Calculated properties

Q: What does r²SCAN+rVV10 give for the reaction MoF6 → MoF5* + F* at a full inhibitor layer of acetylacetone (enol) (bound by Hacac → C5H7O2* + ½ H2; 3.3 per nm²) on bare Mo(110) surface (cell footprint 1.54 nm²) (remark: not checked against measurements)?
A: The transition-state energy (relative to the separated reactants) is -0.09 eV and the shift of the transition-state energy by the inhibitor (inhibited less uninhibited surface, each at its best site) is 3.29 eV.

Q: What does rev-vdW-DF2//r²SCAN+rVV10 give for the reaction Si-H* + Ru(PhEt)(Et-chd) → Si-Ru(PhEt)(Et-chd·H)* (Ru(PhEt)(Et-chd) = (1-ethyl-1,4-cyclohexadiene)(ethylbenzene)ruthenium) on α-cristobalite SiO2(101) with 4.9 Si-H per nm² (1.63 nm² cell) (remark: r2SCAN+rVV10 missed its lab check on barriers; a lower path may exist)?
A: The activation barrier (from the adsorbed state) is 1.61 eV and the transition-state energy (relative to the separated reactants) is 1.01 eV.

Q: What does r²SCAN+rVV10 give for the reaction C2H5S2* → C2H4S + S* + H* at a full inhibitor layer of 1,2-ethanedithiol (bound by ethanedithiol → C2H5S2* + ½ H2; 3.4 per nm²) on clean TiN(100) (cell footprint 1.78 nm²)?
A: The H-N distance at the transition state (a bond that the reaction forms) is 1.08 Å, the S-C distance at the transition state (a bond that the reaction breaks) is 2.13 Å, the C-H distance at the transition state (a bond that the reaction breaks) is 1.93 Å and the lower bound on the transition state's imaginary frequency is 393 cm-1.

Task: estimate the HSE06-D3(BJ)//r²SCAN+rVV10 result for the reaction Mo(cht)(CO)2* + H2 → Mo(cht)(CO)2(H2) (which leaves the surface) on Cu2O(100) with 5.6 bridging OH per nm² (a model of copper's native oxide), carrying the product of Mo(cht)(CO)3 → Mo(cht)(CO)2* + CO (cell footprint 1.43 nm²) (remark: not checked against measurements; the reference surface relaxed to a lower form).
Answer: activation barrier (from the adsorbed state) 0.90 eV, transition-state energy (relative to the separated reactants) 0.78 eV, reaction energy (from the separated reactants to the adsorbed products) 0.25 eV, reaction energy (from the separated reactants to the separated products) 1.17 eV and desorption energy of the gaseous product 0.93 eV

Q: What does r²SCAN+rVV10 give for the reaction MoO2(acac)* + H2 → MoHO(OH)(acac)* on amorphous MoO3 with 4.1 OH per nm² (a model of molybdenum's native oxide), carrying the product of O-H* + MoO2(acac)2 → O-MoO2(acac)* + Hacac (cell footprint 1.46 nm²) (remark: not checked against measurements; one patch of a glass that a learned potential made; the precursor's own reaction is doubtful)?
A: The transition-state energy (relative to the separated reactants) is 1.74 eV and the reaction energy (from the separated reactants to the adsorbed products) is 0.57 eV.

Task: estimate the transition-state theory on optB88-vdW//r²SCAN+rVV10 result for HfCl4 adsorbed on a full inhibitor layer of butanethiol (bound by BuSH + OH* → C4H9S* + H2O; 5.5 per nm²), less one molecule per cell, on hydroxylated wurtzite ZnO(0001), with 5.6 bridging OH per nm² (1.44 nm² cell) (remark: not checked against measurements; the polar slab has an unscreened field; with estimated vibrations).
Answer: Arrhenius activation energy of molecular desorption (250 °C) 0.60 eV, log10 of the rate constant of molecular desorption in s⁻¹ (150 °C) 10.8, log10 of the rate constant of molecular desorption in s⁻¹ (250 °C) 12.2 and log10 of the rate constant of molecular desorption in s⁻¹ (350 °C) 13.1

Q: What does transition-state theory on ωB97M-V//r²SCAN+rVV10 give for the reaction N-H* + Hf(NMe2)4 → N-Hf(NMe2)3* + HNMe2 (Hf(NMe2)4 = tetrakis(dimethylamido)hafnium) at a full inhibitor layer of octylphosphonic acid (bound by OctPO3H2 + NH2* → PC8H18O3* + NH3; 4.3 per nm²), less one molecule per cell, on amorphous Si3N4 with 4.3 NH2 and 4.3 NH per nm² (1.16 nm² cell, gas at 10 Pa) (remark: not checked against measurements; from a constrained structure, not a true saddle; its edge-sharing tetrahedra may be unusually reactive; one patch of a glass that a learned potential made; the reference layer relaxed to a lower form; the slab has a lower form; with estimated vibrations)?
A: The log10 of the rate constant of the reaction from the adsorbed state in s⁻¹ (250 °C) is -37.4.

Q: What does transition-state theory on HSE06-D3(BJ)//r²SCAN+rVV10 give for the reaction CoCp2 → Co(C5H5)* + C5H5* (CoCp2 = bis(cyclopentadienyl)cobalt) on a-HfO₂ (6.7 OH/nm²) (cell footprint 1.19 nm², gas pressure set to 10 Pa) (remark: r2SCAN+rVV10 missed its lab check on sticking probabilities; a lower path may exist; a spin crossing wasn't calculated; a structure isn't fully relaxed; its electronic state is in doubt; one patch of a glass that a learned potential made; the path was followed in a higher electronic state; the saddle covers only part of the step; with estimated vibrations)?
A: The log10 of the rate constant of the reaction from the adsorbed state in s⁻¹ (250 °C) is 0.1.

Q: What does transition-state theory on optB88-vdW//r²SCAN+rVV10 give for the reaction O-H* + Hf(NMe2)4 → O-Hf(NMe2)3* + HNMe2 (Hf(NMe2)4 = tetrakis(dimethylamido)hafnium) at a full inhibitor layer of aniline (bound by aniline + OH* → C6H6N* + H2O; 3.3 per nm²), less one molecule per cell, on hydroxylated hexagonal La2O3(0001), with 10.0 OH per nm² (1.20 nm² cell, gas at 10 Pa) (remark: not checked against measurements; the slab has a lower form; the surface has many forms, and lower ones may exist; with estimated vibrations)?
A: The log10 of the rate constant of the reaction from the adsorbed state in s⁻¹ (250 °C) is -1.9.

Task: estimate the optB88-vdW//r²SCAN+rVV10 result for the reaction MoCl5 → MoCl4* + Cl* at a full inhibitor layer of acetylacetone (enol) (bound by Hacac + OH* → C5H7O2* + H2O; 2.5 per nm²), less one molecule per cell, on disordered RuO₂ layer on Ru(0001), with 3.8 OH per nm² (a model of ruthenium's native oxide) (cell footprint 1.57 nm²) (remark: not checked against measurements; its electronic state is in doubt; one patch of a glass that a learned potential made).
Answer: transition-state energy (relative to the separated reactants) -1.56 eV, activation barrier (from the adsorbed state) 0.75 eV and shift of the transition-state energy by the inhibitor (inhibited less uninhibited surface, each at its best site) 0.43 eV

Q: What does r²SCAN+rVV10 give for the reaction Ru(acac)3 → C15H20O6Ru* + H* (by C-H scission; Ru(acac)3 = tris(acetylacetonato)ruthenium) on bare Pt(111) surface (cell footprint 1.67 nm²) (remark: this method missed its lab check on barriers; its electronic state is in doubt; the adsorbed molecule has a nearly broken bond)?
A: The activation barrier (from the adsorbed state) is 1.32 eV.

Task: estimate the r²SCAN+rVV10 result for TiI4 adsorbed on a full inhibitor layer of butanethiol (bound by BuSH → C4H9S* + ½ H2; 5.7 per nm²), less one molecule per cell, on bare Ru(0001) surface (cell footprint 1.57 nm²) (remark: the adsorbed precursor is ionized, so this holds only at about one per cell).
Answer: shortest distance from the molecule's I to an inhibitor's H 2.97 Å, height of the precursor's Ti above the undisturbed layer's top heavy atom 1.0 Å and net Bader charge of the adsorbed molecule -0.51 e

Task: estimate the transition-state theory on rev-vdW-DF2//r²SCAN+rVV10 result for the reaction C8H11O3Si* + H* → C8H12O3Si at a full inhibitor layer of trimethoxy(phenyl)silane (bound by SiPh(OMe)3 + H* → SiC8H11O2* + CH4O; 1.8 per nm²) on a-Al₂O₃ (7.2 OH/nm²) (cell footprint 1.11 nm²) (remark: r2SCAN+rVV10 missed its lab check on layers' densities and losses; one patch of a glass that a learned potential made; the slab has a lower form).
Answer: log10 of the net rate per site in s⁻¹, ignoring competing reactions (150 °C) 0.6, log10 of the net rate per site in s⁻¹, ignoring competing reactions (250 °C) 4.4, log10 of the net rate per site in s⁻¹, ignoring competing reactions (350 °C) 7.0 and log10 of the net rate per site in s⁻¹, ignoring competing reactions (450 °C) 8.8

Task: estimate the rev-vdW-DF2//r²SCAN+rVV10 result for the reaction Si-H* + MoO2(acac)2 → Si-(MoO2(acac)2·H)* (MoO2(acac)2 = bis(acetylacetonato)dioxomolybdenum) on silicon (100) surface, 2×1 dimer reconstruction, with one hydrogen atom on each dimer atom (cell footprint 2.36 nm²) (remark: not checked against measurements; the path was followed in a higher electronic state).
Answer: reaction energy (from the separated reactants to the adsorbed products) -1.16 eV

Q: What does RPBE//r²SCAN+rVV10 give for H2 adsorbed on a full inhibitor layer of acetic acid (bound by AcOH → C2H3O2* + ½ H2; 5.2 per nm²) on bare cubic TaN(100), distorted (1.54 nm² cell) (remark: r2SCAN+rVV10 missed its lab check on layers' densities and losses; the ideal slab's distortion is peculiar to this cell)?
A: The molecular adsorption energy (negative if bound) is 0.19 eV.

Task: estimate the transition-state theory on rev-vdW-DF2//r²SCAN+rVV10 result for the reaction C4H7O* → C3H7* + CO* at a full inhibitor layer of butanal (bound by butanal → C4H7O* + ½ H2; 6.1 per nm²) on bare Co(0001) surface (cell footprint 1.47 nm²) (remark: r2SCAN+rVV10 missed its lab check on layers' densities and losses; the products may lie far above their lowest places; with estimated vibrations).
Answer: log10 of the reverse rate constant in s⁻¹ (250 °C) 5.7

Task: estimate the transition-state theory on HSE06-D3(BJ)//r²SCAN+rVV10 result for the reaction O-[C5H13O2Si]* + HfCl4 → O-HfCl3* + [C5H13O2Si]Cl* at a full inhibitor layer of trimethoxy(propyl)silane (bound by Si(nPr)(OMe)3 + H* → SiC5H13O2* + CH4O; 2.0 per nm²) on a-TiO₂ (4.1 OH/nm²) (cell footprint 1.46 nm², gas pressure set to 10 Pa) (remark: not checked against measurements; from a constrained structure, not a true saddle; one patch of a glass that a learned potential made; the top may be a constrained point on the way into the layer; with estimated vibrations).
Answer: log10 of the rate constant of the reaction from the adsorbed state in s⁻¹ (250 °C) 4.1

Task: estimate the optB88-vdW//r²SCAN+rVV10 result for the reaction [C6H5FN]* + MoCl5 → Cl* + [C6H5FN]MoCl4* at a full inhibitor layer of FC6H4NH2 (bound by FC6H4NH2 → C6H5NF* + ½ H2; 2.7 per nm²) on bare W(110) surface (cell footprint 1.48 nm²) (remark: not checked against measurements; from a constrained structure, not a true saddle; the adsorbed precursor is ionized, so this holds only at about one per cell).
Answer: activation barrier (from the adsorbed state) 1.08 eV

Task: estimate the r²SCAN+rVV10 result for the reaction O-[C3H9Si]* + Hf(NMe2)4 → O-Hf(NMe2)3* + [C3H9Si]NMe2 (Hf(NMe2)4 = tetrakis(dimethylamido)hafnium) at a full inhibitor layer of (dimethylamino)trimethylsilane (bound by SiMe3(NMe2) + H* → SiC3H9* + C2H7N; 2.8 per nm²) on wz-CoO(0001) with 5.7 bridging OH nm⁻², as a model of the native oxide on cobalt (cell footprint 1.40 nm²) (remark: not checked against measurements; other bonds change too).
Answer: reaction energy (from the separated reactants to the separated products) 0.08 eV

Task: estimate the transition-state theory on r²SCAN+rVV10 result for the reaction Si-H* + Ru(EtCp)2 → Si-Ru(EtCp)* + EtCpH (Ru(EtCp)2 = bis(ethylcyclopentadienyl)ruthenium) on (2×1)-reconstructed Si₀.₅Ge₀.₅(100) with each dimer atom capped by one H (cell footprint 1.22 nm², gas pressure set to 10 Pa) (remark: this method missed its lab check on sticking probabilities; a lower path may exist; one random arrangement of the alloy; with estimated vibrations).
Answer: log10 of the net rate per site in s⁻¹, ignoring competing reactions (150 °C) -21.6, log10 of the net rate per site in s⁻¹, ignoring competing reactions (250 °C) -16.6, log10 of the net rate per site in s⁻¹, ignoring competing reactions (350 °C) -13.1 and log10 of the net rate per site in s⁻¹, ignoring competing reactions (450 °C) -10.7

Q: What does optB88-vdW//r²SCAN+rVV10 give for the reaction [C2H5O]* + MoCl5 → Cl* + [C2H5O]MoCl4 at a full inhibitor layer of ethanol (bound by EtOH → C2H5O* + H*; 5.1 per nm²) on clean C54-TiSi₂(001) (cell footprint 1.57 nm²) (remark: not checked against measurements; an unconfirmed saddle; the adsorbed precursor is ionized, so this holds only at about one per cell; the slab has a lower form)?
A: The activation barrier (from the adsorbed state) is 0.82 eV.

Task: estimate the transition-state theory on r²SCAN+rVV10 (no better than guessing on published processes) result for the initial uptake of tricarbonyl(trimethylenemethane)ruthenium with no inhibitor on bare Ru(0001) versus hydroxylated rutile SnO2(110), with 4.7 terminal OH and 4.7 bridging OH per nm² (precursor pressure at the surface 10 Pa) (remark: this method missed its lab check on sticking probabilities; first steps on ideal surfaces, not a film's selectivity; the limits are for a further step that takes 1 s or no time; this approach missed its lab check on selectivity; uptake on Ru(0001) may be too high).
Answer: lower limit of log10 of the uptake rate on Ru(0001) over that on SnO2 (150 °C) 12.6, lower limit of log10 of the uptake rate on Ru(0001) over that on SnO2 (250 °C) 11.1, lower limit of log10 of the uptake rate on Ru(0001) over that on SnO2 (350 °C) 10.1, upper limit of log10 of the uptake rate on Ru(0001) over that on SnO2 (150 °C) 15.1, upper limit of log10 of the uptake rate on Ru(0001) over that on SnO2 (250 °C) 15.1 and upper limit of log10 of the uptake rate on Ru(0001) over that on SnO2 (350 °C) 13.3

Task: estimate the r²SCAN+rVV10 result for tricarbonyl(trimethylenemethane)ruthenium adsorbed on a full inhibitor layer of butyl(dimethylamino)dimethylsilane (bound by SiMe2(nBu)(NMe2) → SiC8H20N* + ½ H2; 1.3 per nm²), less one molecule per cell, on bare Cu(111) surface (cell footprint 1.48 nm²) (remark: not checked against measurements).
Answer: molecular adsorption energy (negative if bound) -1.19 eV

Q: What does transition-state theory on optB88-vdW//r²SCAN+rVV10 (no better than guessing on published processes) give for the initial uptake of tricarbonyl(2,3-dimethylbutadiene)ruthenium with no inhibitor on bare TiC(100) versus methylated amorphous SiO2 (a model of SiOCH), with 2.8 Si-CH3 and 1.4 OH per nm² (precursor pressure at the surface 10 Pa) (remark: r2SCAN+rVV10 missed its lab check on sticking probabilities; first steps on ideal surfaces, not a film's selectivity; one patch of a glass that a learned potential made; the slab may have a lower form; this approach missed its lab check on selectivity; uptake on SiOCH may be too low; uptake on TiC(100) may be too high)?
A: The log10 of the uptake rate on TiC(100) over that on SiOCH (150 °C) is 10.5.

Task: estimate the ωB97M-V//r²SCAN+rVV10 result for H2 adsorbed on hydroxylated monoclinic ZrO2(-111), with 4.5 bridging OH per nm², carrying the product of O-H* + MoOCl4 → O-MoOCl3* + HCl (1.33 nm² cell) (remark: not checked against measurements).
Answer: molecular adsorption energy (negative if bound) -0.20 eV

Q: What does transition-state theory on HSE06-D3(BJ)//r²SCAN+rVV10 give for the reaction O-H* + Ru(dmbd)(CO)3 → O-Ru(CO)3(dmbd·H)* (Ru(dmbd)(CO)3 = tricarbonyl(2,3-dimethylbutadiene)ruthenium) on hydroxylated rutile SnO₂(110) carrying 4.7 terminal OH per nm² and 4.7 bridging OH per nm² (cell footprint 1.29 nm², gas pressure set to 10 Pa) (remark: r2SCAN+rVV10 missed its lab check on sticking probabilities; other bonds change too; sensitive to the slab's thickness; the product can fall back, so it assumes a further step that takes 1 s; the saddle may be that of another motion; with estimated vibrations)?
A: The log10 of the net rate per site in s⁻¹, ignoring competing reactions (150 °C) is -11.7, the log10 of the net rate per site in s⁻¹, ignoring competing reactions (250 °C) is -12.3, the log10 of the net rate per site in s⁻¹, ignoring competing reactions (350 °C) is -12.8 and the log10 of the net rate per site in s⁻¹, ignoring competing reactions (450 °C) is -13.0.